Calculated properties

| formula | symmetry | theory | result |
|---|---|---|---|
| monoclinic C$_{17}$H$_{17}$O$_5$P | P2$_1$, #4 | r²SCAN + spin-orbit coupling | valence-band spin-splitting energy 0.00 meV; magnitude of the conduction-band spin splitting 0.00 meV |
| trigonal ClGeSi | P$\bar{3}$m1, #164 | r²SCAN + spin-orbit coupling | valence-band spin-splitting energy 0.00 meV; k-linear spin-splitting coefficient of the valence band 0.00 eV Å; magnitude of the conduction-band spin splitting 0.00 meV; CB spin-splitting coefficient α 0.00 eV Å |
| monoclinic BaIn$_2$P$_2$ | P2$_1$/c, #14 | r²SCAN + spin-orbit coupling | valence-band spin-splitting energy 0.00 meV; k-linear spin-splitting coefficient of the valence band 0.00 eV Å; magnitude of the conduction-band spin splitting 0.00 meV; CB spin-splitting coefficient α 0.00 eV Å |
| tetragonal AcAlBeO$_4$ | I$\bar{4}$, #82 | r²SCAN + spin-orbit coupling | valence-band spin-splitting energy 0.00 meV; magnitude of the conduction-band spin splitting 0.00 meV |